Mn2GaGe (I4mm), (1 0 0) surface, 5.4 Å thick layer by r2SCAN (remark: doubtful) -> vacuum work function 4.24 eV
Ca2MgZnBi4 (I-4m2), neutral interstitial oxygen atom (O_i), 32 atoms per supercell by r2SCAN -> density of states within about 0.4 eV of the Fermi energy 0.170 states/eV per atom
HfSSe (C2/m), sheet, 5 layers by HSE06+D3(BJ) -> ionisation energy 6.38 eV
CoNiPtSi3 (Pm) by HSE06 (remark: doubtful: it includes the strain energy of another functional's geometry) -> ΔHf -0.48 eV atom⁻¹
Ga4AlBN4Bi2 (Cm) by r2SCAN+SOC -> density of states within about 0.4 eV of the Fermi energy 0.207 states/eV per atom
SrAu2SnSe2S2 (C2) by PET-MAD-S 1.6 (machine-learned potential) (remark: doubtful: it relaxed to a cell whose proportions differ from the given one's by over 8%) -> G_VRH 7.31 GPa, polycrystalline Young's modulus (Hill) 19.80 GPa, frequency of the highest optical mode at Γ in the computed cell 330.3 cm-1, mixing enthalpy with respect to I222 SrAu2SnSe4 and I222 SrAu2SnS4 -1.337 meV/atom, VRH Poisson's ratio 0.354, polycrystalline longitudinal elastic wave velocity vl 2.291 km s⁻¹
Au4In (I4/m) by r2SCAN -> density of states within about 0.2 eV of the Fermi energy 0.283 states/eV per atom
Nb8Fe (Fmmm), (0 0 1) surface, 20.5 Å thick layer by r2SCAN -> vacuum work function 4.63 eV
FePd3 (P63/mmc) by HSE06 -> density of states within about 0.4 eV of the Fermi energy 0.374 states/eV per atom, spin polarization near the Fermi level -37.58 %, largest atomic spin magnetic moment 3.818 Bohr magnetons [observed: FePd3 (Pm-3m): ordered moment = 2.86 μB (for Fe, ordered alloy, neutron diffraction)]
MgMnGe (P4/nmm), (1 0 0) surface, 3.8 Å thick layer by r2SCAN+rVV10 -> density of states within about 0.2 eV of the Fermi energy 0.593 states/eV per atom, spin polarization near the Fermi level -7.28 %, largest atomic spin magnetic moment 3.333 Bohr magnetons
GdCu2Si2 (I4/mmm), (1 0 0) surface, 4.0 Å thick layer by TM (remark: doubtful: it includes the strain energy of another functional's geometry) -> surface energy 1.94 J m⁻²
Mg3RhCu2 (P4/mmm), (1 1 0) surface, 6.6 Å thick layer by HISS (remark: doubtful) -> vacuum work function 4.01 eV
zinc gallate (I4_1/amd), substitutional chromium impurity at the zinc site (CrZn), sublattice concentration 1/4 by PBEsol -> net spin magnetisation per cell 3.96 Bohr magnetons
In3Ga5P5As3 (Pmm2), neutral As-on-In antisite (next to 4 P), 32-atom cell, from the pure elements by LDA (remark: doubtful: it includes the strain energy of another functional's geometry) -> E_form 1.92 eV
BiTaO4 (P-1), Ni substituting for Ta (site 1 of 2), 1 in 4 by r2SCAN -> net spin magnetisation per cell 1 Bohr magnetons, largest atomic spin magnetic moment 0.272 Bohr magnetons
CaAg2In (Fm-3m), (1 1 0) surface, 7.3 Å thick layer by HSEsol (remark: doubtful) -> density of states within about 0.2 eV of the Fermi energy 0.369 states/eV per atom